[RPBE] substitutional P (on Si) at the (113) twin interface in Strukturbericht C54 TiSi2, 1.4 solute atoms per nm², with a the shortest axis and c the longest (remark: not checked against measurements): segregation energy from the same sort of site in bulk TiSi2 (negative if bound) (most stable site) = -0.19 eV